Fr2Hg3Te2 (C2/m) was studied in r2SCAN+rVV10, where its energy of formation equals -0.57 eV/atom.

Within r2SCAN meta-GGA, LaPd6Al12 (R-3m) is found to have an energy of formation of -0.65 eV/atom.

Within r2SCAN meta-GGA, monoclinic Rh$_2$Ni$_6$Mn (#12) is found to have an energy of formation of -0.06 eV/atom.

tetragonal PuRbCsCl$_4$ (#107) was studied in r2SCAN+rVV10, where its energy of formation equals -2.26 eV/atom.

Within r2SCAN meta-GGA, LaNi2SbP (P4/nmm) is found to have an energy of formation of -0.91 eV/atom.

orthorhombic Al$_2$Cu$_3$Ca (#63) was studied in r2SCAN meta-GGA, where its energy of formation equals -0.27 eV/atom.

Within r2SCAN meta-GGA, trigonal ordered Zr$_{0.5}$Ti$_{1.5}$CS (#156) is found to have an energy of formation of -1.43 eV/atom.

Within r2SCAN meta-GGA, tetragonal SrAu$_5$Si$_2$Bi (#123) is found to have an energy of formation of -0.23 eV/atom.